Q: What does HSE06@PBE give for the monoclinic BaNCSCl (010) surface [P2₁/m, No. 11] (4.6 Å film)?
A: The EA is 1.8 eV.

Task: estimate the HSE06@PBE result for tetragonal ordered Hf₀.₇₅Zr₀.₂₅O₂ [I4̄2m, No. 121].
Answer: theoretical largest gap near EF 6.409 eV and theoretical E_LUMO − E_HOMO 6.409 eV